- ScBi2AlO6 (R3): SevenNet-0 (machine-learned potential) lowest optical-branch frequency at the BZ center (negative for an imaginary mode) 74.61 1/cm
- Ta2O5 (Pbam), biaxial ε∥ = -2%, (001) plane: GGA-PBEsol lowest optical-branch frequency at the BZ center (negative for an imaginary mode) 39.93 1/cm, mean electronic dielectric constant ε∞ 4.134, mean long-wavelength refractive index 2.033; vs observed: unstrained Ta2O5 (phase not stated): electronic permittivity = 4.84 (refractive index squared), refractive index = 2.28 (at 400 nm)
- alpha-WO3 (P4/nmm): DFT-LDA lowest optical-branch frequency at the BZ center (negative for an imaginary mode) -153.6 1/cm
- Ge-IV, external pressure of 4 GPa: GGA-PBE lowest optical-branch frequency at the BZ center (negative for an imaginary mode) 68.52 1/cm
- Al2AsP (P-4m2): PBE+D3(BJ) lowest optical-branch frequency at the BZ center (negative for an imaginary mode) 114.7 1/cm, mean electronic dielectric constant ε∞ 8.690
- Ge3C (P-4m2): GGA-PBEsol lowest optical-branch frequency at the BZ center (negative for an imaginary mode) 93.93 1/cm
- WMoO6, two-dimensional (2D) nanosheet: PET-MAD-S 1.6 (machine-learned potential) lowest optical-branch frequency at the BZ center (negative for an imaginary mode) 59.11 1/cm
- MnFePt6 (P4/mmm): PET-OMat-S (machine-learned potential) lowest optical-branch frequency at the BZ center (negative for an imaginary mode) 75.63 1/cm
- D022 VAl3, under biaxial strain of +3.6% in the (001) plane, other dimensions fixed: r²SCAN lowest optical-branch frequency at the BZ center (negative for an imaginary mode) 207.9 1/cm
- HfSSe, two-dimensional (2D) nanosheet: GGA-PBEsol lowest optical-branch frequency at the BZ center (negative for an imaginary mode) 111.3 1/cm
- TiAlC2 (P4/mmm): GGA-PBE lowest optical-branch frequency at the BZ center (negative for an imaginary mode) 217.0 1/cm
- K3TaO8 (I-42m), biaxial ε∥ = +0.75%, (001) plane: GGA-PBEsol lowest optical-branch frequency at the BZ center (negative for an imaginary mode) 27.83 1/cm, mean electronic dielectric constant ε∞ 2.734, mean long-wavelength refractive index 1.653, signed birefringence (nε − nω) 0.010
- Ba2TiTaO6 (P4/mmm): MACE-MPA-0 (machine-learned potential) lowest optical-branch frequency at the BZ center (negative for an imaginary mode) 96.77 1/cm
- SiGe (R-3m): PET-OMat-S (machine-learned potential) lowest optical-branch frequency at the BZ center (negative for an imaginary mode) 76.19 1/cm
- TiSiN2O (Cc), under biaxial strain of +2.4% in the (001) plane, other dimensions fixed: MACE-MPA-0+D3(BJ) (machine-learned potential) (remark: doubtful: it relaxed to a cell whose proportions differ from the given one's by over 8%) lowest optical-branch frequency at the BZ center (negative for an imaginary mode) 135.5 1/cm
- cubic SrSnO3: rSCAN lowest optical-branch frequency at the BZ center (negative for an imaginary mode) 82.54 1/cm
- GaS, sheet, +2.4% biaxial strain in its plane: PET-OMat-S (machine-learned potential) lowest optical-branch frequency at the BZ center (negative for an imaginary mode) 71.21 1/cm
- rock-salt ScSb, uniaxially strained by +1% along [001]: SevenNet-0 (machine-learned potential) lowest optical-branch frequency at the BZ center (negative for an imaginary mode) 126.4 1/cm
- Ge3Si (P-3m1), uniaxially strained by +1.6% along [0001], zero transverse strain: GFN1-xTB (tight binding) lowest optical-branch frequency at the BZ center (negative for an imaginary mode) 47.55 1/cm
- TaGeSi (I4mm): MACE-MPA-0 (machine-learned potential) lowest optical-branch frequency at the BZ center (negative for an imaginary mode) 138.8 1/cm
- Zr2SiN4 (R3m): SevenNet-0 (machine-learned potential) lowest optical-branch frequency at the BZ center (negative for an imaginary mode) -60.16 1/cm
- anatase TiO2 (I41/amd), -1% biaxial strain in the (001) plane: PBEsol+D3(BJ) lowest optical-branch frequency at the BZ center (negative for an imaginary mode) 149.8 1/cm, mean electronic dielectric constant ε∞ 6.609, mean long-wavelength refractive index 2.571, signed birefringence (nε − nω) -0.126; vs observed: unstrained TiO2 (anatase, I41/amd): electronic permittivity = 6.25 (single crystal, from square of refractive index), refractive index = 2.56 (single crystal, at 589 nm, natural mineral), size of the birefringence = 0.073 (at 589 nm)
- In2AsSb (Pmn21): PET-OMat-S (machine-learned potential) lowest optical-branch frequency at the BZ center (negative for an imaginary mode) 39.59 1/cm
- Mg3GaN (Pm-3m): GGA-PBEsol lowest optical-branch frequency at the BZ center (negative for an imaginary mode) 156.8 1/cm